First-principles data

Crystal  Symmetry  System  Theory  Remark  Result
ordered PdSi0.5Ge0.5  Pmc21  -  DFT-PBE  -  density of states within about 0.2 eV of the Fermi energy 0.245 states/eV per atom
MoSi2-type FeAl2  I4/mmm  (1 1 0)-oriented surface, 10.5 Å film  DFT (LDA)  doubtful: it includes the strain energy of another functional's geometry  surface energy 2.20 J/m2
ZrAsBr  P3m1  2D sheet, 1 layer  MACE-MPA-0+D3(BJ) (machine-learned potential)  -  formation enthalpy -0.86 eV per atom
xenotime-type scandium orthophosphate  -  (1 1 0)-oriented surface, 9.3 Å film  r2SCAN+rVV10  doubtful: it includes the strain energy of another functional's geometry  surface energy 1.24 J/m2
fluorite-type cobalt disilicide  Fm-3m  (1 1 1)-oriented surface, 9.2 Å film  AM05  doubtful: it includes the strain energy of another functional's geometry  surface energy 1.76 J/m2
Na3AlP2  Ibam  Te-on-P substitution (TeP), 25% Te  DFT (r2SCAN)  -  unit cell dimension a 6.902 Å; b 13.68 Å; lattice parameter c 6.209 Å; average of the 2 shortest interatomic distances from the doping site 2.837 Å; per-atom volume change ΔV/V0 10.26 %
ordered Cd0.75Zn0.25Se  P-43m  -  DFT-PBEsol  -  cell volume per atom 27.0 Å^3/atom
Co3PdGe4  C2/m  (1 0 0)-oriented surface, 17.3 Å film  DFT-PBE  -  surface energy 1.73 J/m2
ordered Si1.5Ge1.5N4  Pm  -  hybrid DFT (HSE06)  -  calculated energy gap 4.63 eV
Ga2AlSbAs2  I-4m2  (1 0 0)-oriented surface, 4.1 Å film  DFT-PBEsol  -  ionization potential (IP) 4.94 eV
ordered Ge0.4Si0.6  R-3m  neutral F interstitial (F(i)), 30-atom cell, Si-rich  DFT (LDA)  doubtful: it includes the strain energy of another functional's geometry  defect formation enthalpy ΔHf -2.13 eV
NiTi2  Fm-3m  Mn-on-Ni substitution (MnNi), 1 in 8  DFT-PBEsol  -  density of states within about 0.4 eV of the Fermi energy 1.509 states/eV per atom